Calculated properties

wurtzite AlN, Sc-Ge pair (ScAl–GeAl), charge 0, spin 1/2, about C1 symmetry, nucleus: Al with 4 N at 1.88 to 1.89 Å, 3.17 Å from the atom with the most spin by r2SCAN on HSE06 geometries (remark: this charge is never the stable one) → quadrupole coupling eQVzz/h of ²⁷Al 1.66 MHz, net spin on the atom (in its Voronoi cell) 0.014 electrons